First-principles data

Calculations on Ge(111), with one H on each top Ge atom, after replacing 2.4 H per nm² by Br (1.25 nm² cell) with r2SCAN+rVV10 (remark: from a provisional projection) yield a mean ICOHP per Br–Ge bond, added Br with 1 Ge neighbours of -5.38 eV and a mean ICOBI per Br–Ge bond, added Br with 1 Ge neighbours of 0.87.